Relaxed structures from a DFT study of P on Si's site next to Ti on Si's site in SiC (P63mc)

They can include metastable forms and reference structures, such as a clean host or a free molecule. Learned potentials proposed many of the starting structures, and made any amorphous part.

A periodic cell (C200PSi198Ti, charge +1), relaxed in DD-r2SCAN (15.1% exact exchange):
400
Lattice="15.3472 0 0 -7.6736 13.291 0 0 0 20.0951" pbc="T T T"
Si 0 0 -0.001
Si 3.069 0 -0.002
Si 12.277 0 -0.001
Si -1.535 2.659 -0.001
Si 1.535 2.658 -0.001
Si 4.604 2.658 -0.002
Si 7.674 2.659 -0.002
Si 10.743 2.659 -0.002
Si -3.07 5.317 -0.001
Si -0.001 5.317 -0.001
Si 3.069 5.317 -0.002
Si 6.139 5.317 -0.001
Si 9.208 5.317 -0.001
Si -4.605 7.975 -0.001
Si -1.535 7.975 -0.002
Si 1.535 7.975 -0.001
Si 4.604 7.975 -0.001
Si 7.673 7.975 -0.001
Si -6.139 10.633 0
Si -3.07 10.634 -0.002
Si 3.069 10.633 -0.001
Si 6.138 10.633 -0.001
C 0 0 1.885
C 3.069 0.001 1.884
C 6.138 0 1.884
C 9.208 0.001 1.882
C 12.277 0 1.883
C -1.535 2.659 1.883
C 1.535 2.658 1.884
C 4.604 2.658 1.884
C 7.674 2.659 1.883
C 10.743 2.658 1.883
C -3.07 5.317 1.884
C -0.001 5.317 1.883
C 3.069 5.317 1.883
C 6.139 5.316 1.884
C 9.208 5.317 1.884
C -4.604 7.975 1.884
C -1.535 7.975 1.883
C 1.534 7.975 1.883
C 4.604 7.975 1.884
C 7.674 7.974 1.884
C -6.139 10.634 1.886
C -3.069 10.634 1.884
C 0 10.633 1.882
C 3.069 10.633 1.884
C 6.138 10.633 1.883
Si -0.001 1.773 2.51
Si 3.069 1.772 2.512
Si 6.139 1.774 2.508
Si 9.209 1.772 2.51
Si 12.278 1.772 2.51
Si -1.535 4.431 2.51
Si 1.534 4.432 2.509
Si 4.604 4.431 2.51
Si 7.674 4.431 2.511
Si 10.743 4.431 2.511
Si -3.07 7.089 2.511
Si 0 7.089 2.51
Si 3.069 7.089 2.51
Si 6.139 7.089 2.51
Si 9.208 7.089 2.511
Si -4.604 9.747 2.511
Si -1.534 9.747 2.508
Si 1.535 9.747 2.51
Si 4.604 9.746 2.51
Si 7.672 9.747 2.509
Si -6.138 12.406 2.513
Si -3.071 12.406 2.51
Si 0.002 12.404 2.506
Si 3.069 12.405 2.51
Si 6.138 12.404 2.509
C -0.001 1.773 4.401
C 3.07 1.772 4.408
C 6.14 1.773 4.4
C 9.208 1.772 4.403
C 12.277 1.772 4.402
C -1.535 4.431 4.402
C 1.534 4.433 4.399
C 4.604 4.431 4.402
C 7.674 4.429 4.405
C 10.743 4.431 4.402
C -3.069 7.089 4.402
C 0 7.089 4.401
C 3.069 7.089 4.402
C 6.138 7.088 4.401
C 9.208 7.089 4.403
C -4.603 9.748 4.404
C -1.533 9.747 4.401
C 1.534 9.747 4.403
C 4.603 9.746 4.402
C 7.672 9.746 4.4
C -6.137 12.407 4.409
C -3.071 12.407 4.407
C 0.003 12.404 4.398
C 3.068 12.405 4.402
C 6.136 12.404 4.399
Si 3.07 0.003 5.031
Si 6.144 0 5.004
Si 9.21 0 5.018
Si 12.277 0 5.02
Si 15.342 0 5.016
Si -1.535 2.659 5.021
Si 1.532 2.663 5.016
Si 4.605 2.661 5.017
Si 7.675 2.658 5.02
Si 10.744 2.659 5.02
Si -3.069 5.317 5.021
Si -0.001 5.318 5.02
Si 3.068 5.317 5.02
Si 6.139 5.318 5.02
Si 9.209 5.317 5.022
Si -4.604 7.974 5.022
Si -1.534 7.974 5.019
Si 1.534 7.974 5.021
Si 4.604 7.974 5.021
Si 7.673 7.974 5.02
Si -3.066 10.631 5.017
Si 0 10.632 5.019
Si 3.07 10.632 5.02
Si 6.137 10.632 5.02
Si 9.205 10.631 5.017
C 3.074 0.004 6.949
C 9.208 -0.001 6.911
C 12.274 -0.001 6.906
C -1.536 2.659 6.908
C 1.532 2.667 6.899
C 4.608 2.662 6.907
C 7.674 2.655 6.915
C 10.743 2.658 6.907
C -3.069 5.317 6.907
C -0.001 5.319 6.905
C 3.069 5.315 6.908
C 6.139 5.318 6.906
C 9.208 5.316 6.909
C -4.603 7.977 6.91
C -1.533 7.975 6.905
C 1.534 7.975 6.908
C 4.603 7.974 6.907
C 7.672 7.974 6.906
C -3.061 10.633 6.907
C -0.001 10.635 6.912
C 3.069 10.632 6.907
C 6.136 10.631 6.906
C 9.202 10.629 6.9
C -1.524 13.289 6.89
C 7.664 13.288 6.899
Si 1.504 0.903 7.522
Si 4.641 0.895 7.512
Si 7.676 0.881 7.519
Si 10.744 0.888 7.532
Si 13.805 0.887 7.534
Si 3.068 3.544 7.53
Si 9.212 3.545 7.533
Si 12.278 3.546 7.535
Si -0.004 3.551 7.534
Si 6.142 3.552 7.534
Si -1.535 6.203 7.534
Si 1.533 6.202 7.534
Si 4.604 6.203 7.534
Si 7.674 6.204 7.534
Si 10.744 6.203 7.535
Si -3.065 8.857 7.534
Si -0.001 8.859 7.533
Si 3.07 8.859 7.534
Si 6.137 8.859 7.535
Si 9.204 8.856 7.535
Si -4.609 11.492 7.524
Si -1.531 11.528 7.516
Si 1.539 11.517 7.534
Si 4.603 11.518 7.534
Si 7.669 11.518 7.532
C 1.421 0.947 9.387
C 4.786 0.916 9.408
C 7.655 0.853 9.448
C 10.731 0.889 9.424
C 13.784 0.887 9.426
C 3.076 3.527 9.424
C 9.206 3.535 9.425
C 12.274 3.547 9.425
C -0.012 3.564 9.426
C 6.152 3.563 9.427
C -1.536 6.206 9.425
C 1.534 6.203 9.426
C 4.604 6.201 9.426
C 7.675 6.201 9.425
C 10.744 6.203 9.426
C 9.197 8.843 9.426
C -3.052 8.859 9.426
C -0.005 8.872 9.425
C 3.069 8.859 9.426
C 6.136 8.858 9.426
C -4.612 11.4 9.392
C 1.54 11.517 9.427
C 4.601 11.518 9.426
C 7.667 11.517 9.424
C -1.528 11.586 9.444
Ti 3.059 0.001 9.978
P 6.173 0.011 10.044
Si 15.311 -0.001 10.049
Si 10.744 2.66 10.049
Si 13.806 2.662 10.047
Si -3.07 5.318 10.048
Si -0.005 5.325 10.05
Si 3.071 5.316 10.048
Si 9.208 5.317 10.047
Si -4.605 7.975 10.047
Si 1.536 7.976 10.048
Si 4.602 7.973 10.048
Si 7.667 7.968 10.049
Si 3.076 10.626 10.049
Si 6.133 10.629 10.048
Si 4.592 13.288 10.05
Si 1.515 2.679 10.051
Si 4.632 2.687 10.058
Si 7.673 2.673 10.056
Si 6.143 5.33 10.05
Si -1.53 7.97 10.051
Si -3.072 10.619 10.059
Si 0.02 10.634 10.056
Si 9.186 10.606 10.051
Si 1.555 13.275 10.059
C 6.147 0.002 11.863
C 9.213 -0.001 11.933
C 12.274 -0.001 11.932
C 15.34 0 11.932
C -1.536 2.659 11.931
C 1.531 2.662 11.932
C 4.605 2.661 11.932
C 7.676 2.66 11.931
C 10.743 2.659 11.931
C -3.069 5.317 11.931
C -0.001 5.319 11.933
C 3.068 5.315 11.931
C 6.139 5.318 11.933
C 9.209 5.316 11.93
C -4.603 7.975 11.93
C -1.533 7.974 11.933
C 1.534 7.974 11.931
C 4.603 7.973 11.932
C 7.671 7.973 11.933
C -3.067 10.63 11.932
C 0.001 10.632 11.931
C 3.07 10.631 11.932
C 6.137 10.632 11.932
C 9.203 10.629 11.933
C 3.064 0.001 11.99
Si -0.004 1.773 12.563
Si 3.063 1.781 12.568
Si 6.141 1.79 12.555
Si 9.214 1.774 12.564
Si 12.278 1.772 12.562
Si -1.535 4.431 12.562
Si 1.531 4.434 12.564
Si 4.604 4.439 12.565
Si 7.675 4.437 12.563
Si 10.744 4.432 12.562
Si -3.07 7.088 12.562
Si 0 7.088 12.564
Si 3.069 7.088 12.561
Si 6.138 7.09 12.564
Si 9.207 7.089 12.561
Si -4.61 9.743 12.563
Si -1.533 9.74 12.565
Si 1.54 9.742 12.564
Si 4.604 9.744 12.563
Si 7.668 9.743 12.565
Si -6.153 12.399 12.568
Si -3.079 12.396 12.554
Si 0.019 12.397 12.556
Si 3.075 12.401 12.567
Si 6.134 12.403 12.564
C 6.139 1.765 14.438
C 9.209 1.773 14.448
C 7.673 4.43 14.45
C 10.743 4.431 14.45
C 3.069 7.088 14.45
C 9.208 7.089 14.45
C -4.604 9.749 14.45
C -1.534 9.746 14.449
C -3.058 12.407 14.441
C -0.005 12.408 14.438
C -0.001 1.772 14.451
C 3.068 1.78 14.454
C 12.277 1.772 14.45
C -1.535 4.431 14.451
C 1.534 4.432 14.451
C 4.605 4.431 14.451
C -3.07 7.089 14.45
C 0 7.089 14.452
C 6.138 7.088 14.452
C 1.534 9.747 14.45
C 4.603 9.746 14.451
C 7.672 9.746 14.452
C -6.145 12.402 14.455
C 3.068 12.404 14.452
C 6.136 12.404 14.452
Si 3.068 0.002 15.064
Si 6.141 0 15.074
Si 9.209 0.002 15.071
Si 12.277 0 15.074
Si 15.344 0 15.076
Si -1.535 2.659 15.073
Si 1.532 2.661 15.075
Si 4.603 2.66 15.072
Si 7.675 2.658 15.07
Si 10.745 2.66 15.073
Si -3.069 5.317 15.073
Si -0.001 5.317 15.074
Si 3.068 5.317 15.074
Si 6.139 5.318 15.074
Si 9.209 5.317 15.073
Si -4.604 7.974 15.073
Si -1.535 7.973 15.074
Si 1.534 7.974 15.074
Si 4.603 7.974 15.074
Si 7.673 7.974 15.074
Si -3.067 10.631 15.071
Si -0.001 10.632 15.07
Si 3.07 10.632 15.074
Si 6.138 10.632 15.074
Si 9.205 10.631 15.076
C 3.071 -0.001 16.949
C -0.001 0 16.957
C 6.139 0.001 16.953
C 9.207 0 16.952
C 12.277 0 16.956
C -1.535 2.658 16.956
C 1.534 2.659 16.956
C 4.606 2.658 16.953
C 7.672 2.658 16.952
C 10.742 2.658 16.955
C -3.07 5.317 16.955
C -0.001 5.317 16.956
C 3.069 5.317 16.956
C 6.139 5.316 16.956
C 9.208 5.317 16.955
C -4.605 7.975 16.955
C -1.535 7.975 16.955
C 1.535 7.975 16.955
C 4.604 7.974 16.956
C 7.673 7.974 16.956
C -6.139 10.632 16.957
C -3.07 10.635 16.952
C 0 10.635 16.952
C 3.069 10.633 16.956
C 6.138 10.633 16.956
Si 1.535 0.886 17.583
Si 4.603 0.886 17.582
Si 7.674 0.887 17.584
Si 10.743 0.886 17.583
Si 13.812 0.887 17.586
Si -0.001 3.545 17.585
Si 3.069 3.544 17.583
Si 6.139 3.545 17.584
Si 9.208 3.545 17.583
Si 12.277 3.545 17.584
Si -1.535 6.203 17.585
Si 1.534 6.203 17.585
Si 4.604 6.203 17.585
Si 7.674 6.203 17.585
Si 10.743 6.203 17.584
Si -3.07 8.861 17.584
Si 0 8.861 17.583
Si 3.069 8.86 17.585
Si 6.139 8.86 17.585
Si 9.208 8.86 17.586
Si -4.605 11.519 17.583
Si -1.535 11.519 17.583
Si 1.535 11.519 17.583
Si 4.604 11.519 17.585
Si 7.673 11.519 17.585
C 1.535 0.886 19.473
C 4.604 0.886 19.472
C 7.673 0.886 19.473
C 10.742 0.886 19.472
C 13.812 0.886 19.475
C 0 3.544 19.475
C 3.07 3.544 19.473
C 6.139 3.544 19.473
C 9.208 3.544 19.472
C 12.277 3.545 19.474
C -1.535 6.203 19.474
C 1.535 6.203 19.474
C 4.604 6.202 19.474
C 7.673 6.202 19.474
C 10.743 6.203 19.474
C -3.07 8.862 19.473
C 0 8.861 19.472
C 3.069 8.861 19.474
C 6.139 8.861 19.474
C 9.208 8.861 19.475
C -4.604 11.52 19.473
C -1.535 11.519 19.472
C 1.534 11.519 19.472
C 4.604 11.519 19.474
C 7.673 11.519 19.475
Si 6.138 0 20.093
Si 9.208 0 20.093
Si 0 10.633 20.092

A periodic cell (C200PSi198Ti, net moment 1 μB), relaxed in DD-r2SCAN (15.1% exact exchange):
400
Lattice="15.3472 0 0 -7.6736 13.291 0 0 0 20.0951" pbc="T T T"
Si 0 -0.001 -0.001
Si 3.069 0 -0.002
Si 6.139 0 -0.001
Si 9.208 0 -0.001
Si 12.278 0 -0.001
Si 7.673 2.658 -0.001
Si 10.743 2.658 -0.001
Si -3.07 5.316 -0.001
Si 0 5.317 -0.002
Si 3.069 5.317 -0.002
Si 6.139 5.316 -0.001
Si 9.208 5.316 0
Si -4.605 7.976 0
Si -1.535 7.975 -0.001
Si 1.534 7.975 -0.001
Si 4.603 7.975 -0.002
Si 7.673 7.976 0
Si -6.139 10.633 -0.001
Si -3.07 10.633 0
Si 0 10.634 0
Si 3.069 10.633 -0.001
Si 6.139 10.633 0
C 0.001 0.001 1.884
C 3.068 0.001 1.884
C 6.139 0.001 1.883
C 9.207 0.001 1.884
C 12.277 0.001 1.883
C -1.535 2.659 1.881
C 1.534 2.66 1.88
C 4.604 2.659 1.881
C 7.673 2.659 1.884
C 10.743 2.659 1.884
C -3.07 5.317 1.883
C -0.001 5.317 1.882
C 3.069 5.317 1.883
C 6.138 5.316 1.883
C 9.208 5.316 1.884
C -4.605 7.976 1.885
C -1.535 7.976 1.883
C 1.534 7.975 1.883
C 4.603 7.975 1.881
C 7.673 7.976 1.885
C -6.139 10.633 1.884
C -3.071 10.633 1.885
C -0.001 10.634 1.884
C 3.068 10.634 1.883
C 6.139 10.633 1.885
Si 0 1.775 2.507
Si 3.069 1.775 2.506
Si 6.138 1.773 2.511
Si 9.208 1.773 2.512
Si 12.277 1.773 2.511
Si -1.535 4.431 2.51
Si 1.534 4.432 2.51
Si 4.603 4.431 2.51
Si 7.673 4.431 2.512
Si 10.742 4.431 2.512
Si -3.069 7.089 2.51
Si -0.001 7.09 2.511
Si 3.068 7.09 2.511
Si 6.137 7.089 2.51
Si 9.208 7.089 2.512
Si -4.607 9.749 2.516
Si -1.536 9.747 2.512
Si 1.534 9.748 2.511
Si 4.602 9.747 2.509
Si 7.675 9.748 2.517
Si -6.14 12.403 2.514
Si -3.069 12.406 2.51
Si -0.001 12.406 2.513
Si 3.069 12.406 2.512
Si 6.138 12.406 2.512
C 0 1.778 4.396
C 3.068 1.778 4.395
C 6.138 1.774 4.403
C 9.208 1.773 4.403
C 12.278 1.773 4.402
C -1.535 4.432 4.399
C 1.533 4.432 4.402
C 4.602 4.432 4.401
C 7.672 4.432 4.402
C 10.742 4.431 4.402
C -3.068 7.088 4.398
C -0.002 7.09 4.402
C 3.067 7.09 4.401
C 6.135 7.088 4.398
C 9.207 7.088 4.401
C -4.607 9.749 4.41
C -1.536 9.748 4.402
C 1.532 9.748 4.401
C 4.6 9.746 4.396
C 7.676 9.749 4.41
C -6.139 12.404 4.408
C -3.069 12.407 4.4
C -0.002 12.407 4.405
C 3.069 12.406 4.403
C 6.139 12.407 4.401
Si 0 0.008 5.016
Si 3.07 0.007 5.007
Si 6.137 0.002 5.024
Si 9.208 0.002 5.024
Si 12.278 0.001 5.024
Si -1.535 2.661 5.02
Si 1.534 2.661 5.019
Si 4.603 2.661 5.019
Si 7.674 2.66 5.023
Si 10.743 2.66 5.023
Si -3.07 5.317 5.022
Si -0.002 5.318 5.022
Si 3.068 5.319 5.021
Si 6.137 5.318 5.021
Si 9.208 5.318 5.025
Si -4.603 7.972 5.021
Si -1.537 7.975 5.024
Si 1.533 7.976 5.022
Si 4.602 7.975 5.022
Si 7.669 7.972 5.021
Si -6.139 10.633 5.049
Si -3.07 10.634 5.022
Si -0.001 10.633 5.023
Si 3.068 10.633 5.022
Si 6.133 10.631 5.018
C 0.003 0.019 6.894
C 3.073 0.017 6.884
C 6.134 0.004 6.916
C 9.207 0.002 6.909
C 12.28 0.002 6.909
C -1.535 2.663 6.903
C 1.536 2.661 6.911
C 4.603 2.662 6.909
C 7.673 2.66 6.907
C 10.743 2.659 6.907
C -3.068 5.315 6.904
C -0.001 5.318 6.907
C 3.067 5.319 6.906
C 6.134 5.315 6.905
C 9.207 5.316 6.909
C -4.598 7.968 6.896
C -1.538 7.977 6.909
C 1.532 7.976 6.907
C 4.601 7.975 6.905
C 7.664 7.968 6.896
C -3.067 10.637 6.906
C -0.001 10.634 6.906
C 3.065 10.633 6.904
C 6.125 10.629 6.89
C -6.139 10.639 6.963
Si 1.544 0.885 7.517
Si 4.598 0.894 7.523
Si 7.674 0.89 7.535
Si 10.744 0.887 7.536
Si 13.814 0.895 7.535
Si -0.002 3.546 7.533
Si 6.139 3.547 7.534
Si 9.209 3.545 7.537
Si 12.279 3.546 7.535
Si 3.069 3.552 7.534
Si -1.537 6.204 7.536
Si 1.532 6.206 7.535
Si 4.603 6.205 7.535
Si 7.668 6.199 7.539
Si 10.746 6.198 7.539
Si 9.207 8.82 7.542
Si -3.078 8.864 7.534
Si -0.003 8.862 7.536
Si 3.067 8.862 7.535
Si 6.138 8.861 7.533
Si -1.531 11.519 7.539
Si 1.534 11.519 7.536
Si 4.598 11.517 7.537
Si 7.632 11.542 7.529
Si -4.578 11.554 7.532
C 1.597 0.863 9.442
C 4.573 0.906 9.449
C 7.666 0.89 9.425
C 10.743 0.887 9.426
C 13.817 0.914 9.425
C 0.007 3.537 9.425
C 6.134 3.534 9.425
C 9.208 3.537 9.426
C 12.282 3.54 9.425
C 3.07 3.555 9.427
C -1.535 6.204 9.427
C 1.532 6.205 9.426
C 4.601 6.202 9.426
C 7.651 6.163 9.428
C 10.762 6.168 9.428
C 9.199 8.655 9.376
C -3.087 8.878 9.425
C -0.004 8.862 9.427
C 3.064 8.86 9.426
C 6.135 8.859 9.424
C -1.509 11.521 9.429
C 1.532 11.52 9.426
C 4.574 11.517 9.426
C 7.522 11.606 9.355
C -4.456 11.697 9.393
Ti 9.204 10.599 9.923
P 3.105 0.025 10.039
Si 9.209 -0.001 10.046
Si 12.281 -0.001 10.043
Si -1.537 2.665 10.05
Si 7.675 2.659 10.048
Si 10.745 2.657 10.047
Si 0.001 5.318 10.047
Si 3.067 5.327 10.049
Si 9.208 5.309 10.046
Si 7.658 7.934 10.048
Si 10.741 7.938 10.046
Si -1.542 7.981 10.047
Si 1.531 7.976 10.048
Si 4.603 7.977 10.046
Si 3.059 10.633 10.048
Si 6.119 10.643 10.041
Si 7.655 13.286 10.049
Si 1.546 2.671 10.054
Si 4.602 2.688 10.058
Si -3.063 5.303 10.05
Si 6.128 5.304 10.05
Si 0.011 10.632 10.05
Si -3.048 10.656 10.052
Si -1.525 13.285 10.054
C 0.003 -0.001 11.929
C 3.077 0.006 11.863
C 6.142 0.002 11.931
C 9.209 0 11.93
C 12.281 0 11.929
C -1.532 2.659 11.933
C 1.535 2.66 11.931
C 4.605 2.665 11.935
C 7.674 2.658 11.931
C 10.745 2.657 11.931
C -3.065 5.312 11.935
C 0 5.316 11.931
C 3.068 5.318 11.933
C 6.135 5.313 11.935
C 9.209 5.313 11.932
C -4.6 7.966 11.935
C -1.537 7.975 11.932
C 1.533 7.975 11.932
C 4.603 7.974 11.932
C 7.668 7.965 11.936
C -3.065 10.633 11.932
C 0.003 10.632 11.934
C 3.068 10.631 11.933
C 6.139 10.631 11.929
C 9.217 10.615 12.022
Si -6.147 12.375 12.544
Si -0.001 1.769 12.56
Si 3.071 1.786 12.553
Si 6.142 1.776 12.561
Si 9.211 1.772 12.56
Si 12.28 1.771 12.559
Si -1.534 4.429 12.564
Si 1.534 4.436 12.562
Si 4.603 4.437 12.567
Si 7.674 4.432 12.561
Si 10.744 4.43 12.56
Si -3.071 7.085 12.563
Si -0.001 7.09 12.56
Si 3.069 7.092 12.561
Si 6.138 7.088 12.563
Si 9.207 7.088 12.561
Si -4.608 9.743 12.571
Si -1.532 9.745 12.562
Si 1.536 9.746 12.563
Si 4.607 9.747 12.559
Si 7.681 9.746 12.563
Si -3.057 12.396 12.551
Si 0.006 12.403 12.561
Si 3.072 12.404 12.558
Si 6.14 12.399 12.557
C 0 1.772 14.448
C 3.071 1.766 14.438
C 6.14 1.772 14.449
C 9.209 1.772 14.449
C 12.279 1.771 14.45
C -6.131 12.415 14.443
C -3.075 12.407 14.439
C 0 12.405 14.45
C 3.07 12.405 14.449
C 6.142 12.403 14.449
C -1.533 4.429 14.453
C 1.535 4.429 14.45
C 4.602 4.43 14.453
C 7.673 4.43 14.451
C 10.743 4.429 14.451
C -3.067 7.084 14.453
C 0 7.088 14.45
C 3.068 7.088 14.451
C 6.136 7.085 14.453
C 9.208 7.088 14.453
C -4.59 9.735 14.465
C -1.532 9.746 14.451
C 1.535 9.746 14.452
C 4.603 9.746 14.451
C 7.664 9.738 14.462
Si 0.004 -0.001 15.067
Si 3.068 -0.001 15.071
Si 6.138 0 15.068
Si 9.21 0 15.07
Si -1.535 2.657 15.071
Si 1.534 2.657 15.067
Si 4.605 2.657 15.069
Si 7.675 2.659 15.071
Si 10.744 2.658 15.071
Si -3.069 5.315 15.072
Si 0 5.316 15.072
Si 3.069 5.317 15.073
Si 6.139 5.316 15.073
Si 9.209 5.317 15.072
Si -4.601 7.97 15.077
Si -1.535 7.973 15.072
Si 1.534 7.974 15.072
Si 4.604 7.974 15.072
Si 7.671 7.973 15.075
Si -6.137 10.628 15.057
Si -3.069 10.628 15.072
Si 0.001 10.632 15.072
Si 3.071 10.632 15.071
Si 6.139 10.629 15.074
Si 4.607 13.289 15.07
C -6.138 10.633 16.95
C 0.001 -0.001 16.953
C 3.071 0 16.954
C 6.138 -0.001 16.952
C 9.209 0 16.954
C 12.278 -0.001 16.955
C -1.534 2.657 16.955
C 1.536 2.657 16.951
C 4.603 2.657 16.952
C 7.674 2.657 16.954
C 10.743 2.657 16.955
C -3.069 5.315 16.957
C 0 5.316 16.955
C 3.069 5.316 16.956
C 6.139 5.315 16.957
C 9.208 5.315 16.957
C -4.604 7.971 16.96
C -1.535 7.975 16.956
C 1.534 7.975 16.956
C 4.604 7.975 16.956
C 7.673 7.972 16.96
C -3.067 10.635 16.956
C 0 10.633 16.956
C 3.069 10.633 16.956
C 6.137 10.633 16.958
Si 1.535 0.885 17.582
Si 4.604 0.885 17.583
Si 7.674 0.885 17.582
Si 10.744 0.885 17.583
Si 13.813 0.884 17.582
Si 0 3.544 17.581
Si 3.07 3.544 17.582
Si 6.139 3.544 17.582
Si 9.209 3.544 17.584
Si 12.278 3.543 17.583
Si -1.535 6.202 17.584
Si 1.534 6.203 17.584
Si 4.604 6.203 17.584
Si 7.674 6.202 17.586
Si 10.743 6.201 17.586
Si -3.07 8.861 17.584
Si 0 8.861 17.584
Si 3.069 8.861 17.584
Si 6.139 8.86 17.585
Si 9.208 8.861 17.582
Si -4.605 11.518 17.581
Si -1.534 11.519 17.585
Si 1.535 11.519 17.584
Si 4.605 11.519 17.585
Si 7.675 11.517 17.581
C 1.535 0.886 19.472
C 4.604 0.886 19.473
C 7.673 0.886 19.472
C 10.743 0.886 19.474
C 13.813 0.886 19.473
C 0 3.544 19.471
C 3.07 3.544 19.472
C 6.139 3.544 19.472
C 9.208 3.544 19.474
C 12.277 3.544 19.473
C -1.535 6.203 19.474
C 1.534 6.203 19.474
C 4.604 6.202 19.473
C 7.673 6.202 19.476
C 10.743 6.202 19.476
C -3.07 8.861 19.474
C 0 8.862 19.474
C 3.069 8.861 19.474
C 6.138 8.861 19.475
C 9.208 8.862 19.474
C -4.605 11.519 19.473
C -1.535 11.52 19.475
C 1.534 11.519 19.474
C 4.604 11.519 19.475
C 7.674 11.519 19.473
Si -1.535 2.658 20.092
Si 1.535 2.659 20.091
Si 4.604 2.659 20.092
